DFT results

Formula & Space group & Case & Method & Mean outward relaxation of the nearest neighbours around the defect [Å] & Largest displacement of a host atom [Å] \\
\hline
Mg$_{2}$ZnO$_{3}$ & I4/mmm & V$_{O}$ (q = 0) (next to 5 Mg and 1 Zn), +0.75% biaxial strain in the (001) plane, 30-atom supercell & GGA-PBEsol & -0.013 & 0.433 \\
Al$_{4}$PAs$_{3}$ & Amm2 & V$_{Al}$ (q = 0) (next to 2 As and 2 P), 32 atoms/cell & GGA-PBEsol & -0.109 & 0.263 \\
half-Heusler ScAuSn & F$\bar{4}$3m & Sn$_{Au}$ (q = 0), 24 atoms/cell & GGA-PBEsol & 0.126 & 0.126 \\
ZrTi$_{3}$O$_{8}$ & Cm & V$_{O}$ (q = 0) (site 7 of 8), 36 atoms/cell & GGA-PBEsol & 0.059 & 0.225 \\
Sn$_{3}$Si$_{4}$Ge$_{7}$ & I$\bar{4}$m2 & V$_{Ge}$ (q = 0) (site 1 of 4), 28 atoms/cell & GGA-PBE & -0.141 & 1.168 \\
TiIrO$_{4}$ & Cmmm & V$_{O}$ (q = 0) (next to 1 Ir and 2 Ti), 24 atoms/cell & r²SCAN & -0.026 & 0.513 \\
MoVS$_{2}$Se$_{2}$ & P3m1 & v$_{Se}$ (q = 0) (next to 3 V), 24 atoms/cell & PBE+D3(BJ) & 0.180 & 0.531 \\
TaNbN$_{2}$ & P$\bar{6}$m2 & Ta$_{Nb}$ (q = 0), 36 atoms/cell & GGA-PBE & -0.011 & 0.012 \\
Mn$_{3}$Fe$_{5}$ & Im$\bar{3}$m & V$_{Fe}$ (q = 0) (next to 2 Fe and 6 Mn), 32 atoms/cell & GGA-PBEsol & -0.069 & 0.071 \\
Al$_{4}$P$_{3}$As & Pm & V$_{P}$ (q = 0) (site 1 of 3), 32 atoms/cell & r²SCAN & -0.188 & 0.320 \\
Pt$_{2}$Si$_{3}$ & P6$_{3}$/mmc & V$_{Pt}$ (q = 0), 30 atoms/cell & GGA-PBE & -0.140 & 0.750 \\
Mg$_{4}$S$_{2}$SeTe & P3m1 & Te$_{Se}$ (q = 0), 32 atoms/cell & GGA-PBE & 0.142 & 0.164 \\
MgZnO$_{2}$ & R$\bar{3}$m & V$_{Mg}$ (q = 0), 28 atoms/cell & GGA-PBE & 0.188 & 0.192 \\
TaWMo2Se8 & Pmm2 & neutral Mo vacancy (site 1 of 2), 24-atom cell & PBE+D3(BJ) & 0.022 & 0.087 \\
InGa3S4 & P3m1 & neutral S vacancy (site 4 of 4), 32-atom cell & PBE+D3(BJ) & -0.231 & 0.236 \\
Zn5SSe2Te2 & Cm & neutral Se-on-Te antisite (site 1 of 2), 30-atom cell & GGA-PBEsol & -0.133 & 0.162 \\